Simulation summary

Q: What does HSE06 give for MnRh2Al3 (P4/mmm)?
A: The D(E) averaged from about 0.2 eV below to about 0.2 eV above E_F is 0.218 states/eV per atom, the spin polarisation near the Fermi level is -29.09 % and the largest on-site spin moment is 3.672 μB.

Task: estimate the LDA result for Mg4PdAl (I422).
Answer: D(E) averaged from about 0.2 eV below to about 0.2 eV above E_F 0.305 states/eV per atom

Q: What does r²SCAN+rVV10 give for YGaSi2 (P4/mmm) (on the lattice of YGaAl2)?
A: The D(E) averaged from about 0.2 eV below to about 0.2 eV above E_F is 0.356 states/eV per atom.

Task: estimate the HSEsol result for NbMoS3Se (P3m1).
Answer: D(E) averaged from about 0.2 eV below to about 0.2 eV above E_F 0.379 states/eV per atom

Q: What does HISS give for CaRu2P2 (I4/mmm) (using the YbRu2P2 cell parameters)?
A: The D(E) averaged from about 0.2 eV below to about 0.2 eV above E_F is 0.190 states/eV per atom.

Q: What does PBEsol give for Rb2NaCaF6 (Fm-3m) (at 12 GPa) (remark: doubtful: a missing or small moment may come from starting with too little spin, or none)?
A: The D(E) averaged from about 0.2 eV below to about 0.2 eV above E_F is 1.716 states/eV per atom.

Task: estimate the r²SCAN result for La3RuZn2 (P4/mmm) (-0.8% biaxial strain in the (001) plane).
Answer: D(E) averaged from about 0.2 eV below to about 0.2 eV above E_F 0.966 states/eV per atom, strain energy per atom 0.699 meV atom⁻¹ and mean biaxial stress (tension positive) -0.583 GPa

Q: What does HSE12 give for Sc3CuIn2Al3 (P-62m)?
A: The D(E) averaged from about 0.2 eV below to about 0.2 eV above E_F is 0.390 states/eV per atom.

Task: estimate the LDA result for TaTi3 (I4/mmm) (using the TaAl3 cell parameters).
Answer: D(E) averaged from about 0.2 eV below to about 0.2 eV above E_F 1.456 states/eV per atom and mean carrier speed at the Fermi energy 2.879 10⁵ m/s

Q: What does LDA give for ordered Sb1.5P1.5AsAl (Imm2)?
A: The D(E) averaged from about 0.2 eV below to about 0.2 eV above E_F is 0.308 states/eV per atom.

Q: What does PBEsol give for Sr2AuIn3 (Cm)?
A: The D(E) averaged from about 0.2 eV below to about 0.2 eV above E_F is 0.483 states/eV per atom, the modulus of rigidity (Hill average) is 24.37 GPa, the E_VRH is 62.46 GPa, the Drude plasma energy ħω_p averaged over directions is 3.387 eV, the orientationally averaged ρλ figure of merit is 23.84 10⁻¹⁶ Ω m² and the Voigt-Reuss-Hill Poisson ratio ν_VRH is 0.281.

Q: What does BEEF-vdW give for BaFeO3 (Pm-3m) (ε_biax = -2.25% in the (001) plane)?
A: The D(E) averaged from about 0.2 eV below to about 0.2 eV above E_F is 0.241 states/eV per atom, the spin polarisation near the Fermi level is -17.70 %, the largest on-site spin moment is 2.916 μB, the strain energy per atom is 9.863 meV atom⁻¹ and the mean biaxial stress (tension positive) is -5.784 GPa.

Task: estimate the r²SCAN+SOC result for Cu3Sn (P63/mmc) (remark: doubtful).
Answer: D(E) averaged from about 0.2 eV below to about 0.2 eV above E_F 0.281 states/eV per atom

Q: What does PBEsol give for W2Cu (P-3m1)?
A: The D(E) averaged from about 0.2 eV below to about 0.2 eV above E_F is 0.655 states/eV per atom, the mean carrier speed at the Fermi energy is 4.272 10⁵ m/s, the modulus of rigidity (Hill average) is 79.98 GPa, the E_VRH is 217.9 GPa, the elastic stiffness c11 is 405.6 GPa and the elastic stiffness c12 is 201.6 GPa.

Task: estimate the r²SCAN+SOC result for Zr2IrPtCu2Al2 (P-4m2).
Answer: D(E) averaged from about 0.2 eV below to about 0.2 eV above E_F 0.538 states/eV per atom

Q: What does r²SCAN-L give for BaLa2O2 (I4/mmm) (on the lattice of BaY2O2)?
A: The D(E) averaged from about 0.2 eV below to about 0.2 eV above E_F is 1.129 states/eV per atom.

Task: estimate the PBEsol result for SrAl4 (I4/mmm) (remark: doubtful).
Answer: D(E) averaged from about 0.2 eV below to about 0.2 eV above E_F 0.243 states/eV per atom

Q: What does rVV10 give for HfMoS3Te (P3m1) (ε_biax = +1.6% in the (0001) plane)?
A: The D(E) averaged from about 0.2 eV below to about 0.2 eV above E_F is 0.378 states/eV per atom, the strain energy per atom is 6.603 meV atom⁻¹ and the mean biaxial stress (tension positive) is 2.886 GPa.

Q: What does LDA give for CuSi (Pm-3m)?
A: The D(E) averaged from about 0.2 eV below to about 0.2 eV above E_F is 0.391 states/eV per atom and the mean carrier speed at the Fermi energy is 12.02 10⁵ m/s.

Q: What does AM05 give for Sc2RuGa (P4/mmm) (1.5 GPa)?
A: The D(E) averaged from about 0.2 eV below to about 0.2 eV above E_F is 0.405 states/eV per atom and the mean carrier speed at the Fermi energy is 5.093 10⁵ m/s.

Q: What does LDA give for NaRhF6 (R-3)?
A: The D(E) averaged from about 0.2 eV below to about 0.2 eV above E_F is 0.861 states/eV per atom, the spin polarisation near the Fermi level is -99.82 % and the largest on-site spin moment is 1.155 μB.

Task: estimate the HISS result for NbWIrCu (Pmm2).
Answer: D(E) averaged from about 0.2 eV below to about 0.2 eV above E_F 0.452 states/eV per atom and mean carrier speed at the Fermi energy 5.554 10⁵ m/s

Q: What does LDA give for CaCu (Cmcm)?
A: The D(E) averaged from about 0.2 eV below to about 0.2 eV above E_F is 0.520 states/eV per atom and the mean carrier speed at the Fermi energy is 5.668 10⁵ m/s.

Q: What does r²SCAN+SOC give for Ca2La4CoNi3 (Cm) (-2% biaxial strain in the (001) plane)?
A: The D(E) averaged from about 0.2 eV below to about 0.2 eV above E_F is 0.797 states/eV per atom, the strain energy per atom is 5.683 meV atom⁻¹ and the mean biaxial stress (tension positive) is -1.611 GPa.